Crystal & Symmetry & Functional & Volume [Å3/atom] \\
\hline
WZrTe$_{4}$ & P$\bar{1}$ & r2SCAN+rVV10 & 29.9 \\
In5AsP4 & P-4m2 & r2SCAN+rVV10 & 26.0 \\
NbZr$_{3}$C$_{4}$ & R$\bar{3}$m & r²SCAN & 12.6 \\
MoHf$_{3}$As$_{6}$ & P2$_{1}$/m & r2SCAN+rVV10 & 18.2 \\